Simulation summary

Compound & Space group & System & Functional & Remark & Work function [eV] & experiment \\
\hline
TaNb$_{2}$N$_{3}$ & R32 & (10$\bar{1}$0) slab, 4.4 Å thick & rev-vdW-DF2 & - & 4.18 & - \\
Pb3SiC2 & - & F substituting for C (4-fold site) in a sheet, 1 in 8 & DFT-LDA & doubtful & 4.93 & - \\
θ-TaN & - & (11$\bar{2}$0) slab, 10.2 Å thick & DFT (PBEsol) & - & 4.50 & TaN (phase not stated): work function = 4.3 eV (film, approximate, gate metal) \\
LaRhGe3 & I4mm & (100) surface, 8.9 Å film & DFT (PBE) & - & 4.05 & - \\